{"formula": "Sr₅Bi₃", "sg": "P6₃/mcm, hexagonal", "xc": "r²SCAN+rVV10", "remark": "metallic, and in good metals electrons carry most of the heat", "bulk over shear modulus": 1.42, "longitudinal sound speed [km/s]": 3.22, "transverse sound speed [km/s]": 1.94, "mean sound speed [km/s]": 2.14, "Debye temperature [K]": 190, "minimum lattice thermal conductivity [W/(m K)]": 0.35}
{"formula": "CeCoGe", "sg": "P4/nmm, tetragonal", "xc": "DFT-r2SCAN", "remark": "metallic, and in good metals electrons carry most of the heat", "bulk over shear modulus": 2.31, "longitudinal sound speed [km/s]": 3.80, "transverse sound speed [km/s]": 1.99, "mean sound speed [km/s]": 2.23, "Debye temperature [K]": 246, "minimum lattice thermal conductivity [W/(m K)]": 0.60}
{"formula": "BaLaCuSe₂S", "sg": "Cmcm, orthorhombic", "xc": "r²SCAN+rVV10", "bulk over shear modulus": 1.82, "longitudinal sound speed [km/s]": 4.03, "transverse sound speed [km/s]": 2.27, "mean sound speed [km/s]": 2.53, "Debye temperature [K]": 253, "minimum lattice thermal conductivity [W/(m K)]": 0.54}
{"formula": "Sr2TmRuO6", "sg": "P21/c", "xc": "DFT-r2SCAN", "bulk over shear modulus": 2.01, "longitudinal sound speed [km/s]": 6.24, "transverse sound speed [km/s]": 3.41, "mean sound speed [km/s]": 3.80, "Debye temperature [K]": 477, "minimum lattice thermal conductivity [W/(m K)]": 1.3}
{"formula": "Ba₂HgS₃", "sg": "Pnma, orthorhombic", "xc": "r²SCAN+rVV10", "bulk over shear modulus": 1.84, "longitudinal sound speed [km/s]": 3.78, "transverse sound speed [km/s]": 2.12, "mean sound speed [km/s]": 2.36, "Debye temperature [K]": 232, "minimum lattice thermal conductivity [W/(m K)]": 0.49}
{"formula": "MoI3", "sg": "P63/mcm", "xc": "r²SCAN+U+rVV10", "bulk over shear modulus": 2.00, "longitudinal sound speed [km/s]": 2.00, "transverse sound speed [km/s]": 1.09, "mean sound speed [km/s]": 1.22, "Debye temperature [K]": 108, "minimum lattice thermal conductivity [W/(m K)]": 0.21}
{"formula": "KBaPSe4", "sg": "Pnma", "xc": "r²SCAN+rVV10", "bulk over shear modulus": 2.27, "longitudinal sound speed [km/s]": 2.78, "transverse sound speed [km/s]": 1.47, "mean sound speed [km/s]": 1.64, "Debye temperature [K]": 156, "minimum lattice thermal conductivity [W/(m K)]": 0.32}
{"formula": "V₃CrIn₂C₂", "sg": "P3m1, trigonal", "xc": "DFT-r2SCAN", "remark": "metallic, and in good metals electrons carry most of the heat", "bulk over shear modulus": 1.45, "longitudinal sound speed [km/s]": 6.21, "transverse sound speed [km/s]": 3.72, "mean sound speed [km/s]": 4.12, "Debye temperature [K]": 516, "minimum lattice thermal conductivity [W/(m K)]": 1.3}
{"formula": "SrMnPdAs₂", "sg": "I4̄m2, tetragonal", "xc": "DFT-r2SCAN", "remark": "metallic, and in good metals electrons carry most of the heat", "bulk over shear modulus": 2.41, "longitudinal sound speed [km/s]": 3.86, "transverse sound speed [km/s]": 2.00, "mean sound speed [km/s]": 2.24, "Debye temperature [K]": 242, "minimum lattice thermal conductivity [W/(m K)]": 0.58}
{"formula": "MgSnP₂O₇", "sg": "P1̄, triclinic", "xc": "DFT-r2SCAN", "bulk over shear modulus": 1.56, "longitudinal sound speed [km/s]": 5.33, "transverse sound speed [km/s]": 3.13, "mean sound speed [km/s]": 3.47, "Debye temperature [K]": 444, "minimum lattice thermal conductivity [W/(m K)]": 1.2}
{"formula": "Ca₄YSe₅", "sg": "I4/mmm, tetragonal", "xc": "r²SCAN+rVV10", "remark": "metallic, and in good metals electrons carry most of the heat", "bulk over shear modulus": 1.49, "longitudinal sound speed [km/s]": 5.17, "transverse sound speed [km/s]": 3.08, "mean sound speed [km/s]": 3.41, "Debye temperature [K]": 346, "minimum lattice thermal conductivity [W/(m K)]": 0.73}
{"formula": "Ba₂MgIn₃Sn₄", "sg": "P4̄m2, tetragonal", "xc": "DFT-r2SCAN", "remark": "metallic, and in good metals electrons carry most of the heat", "bulk over shear modulus": 3.10, "longitudinal sound speed [km/s]": 3.13, "transverse sound speed [km/s]": 1.49, "mean sound speed [km/s]": 1.67, "Debye temperature [K]": 158, "minimum lattice thermal conductivity [W/(m K)]": 0.34}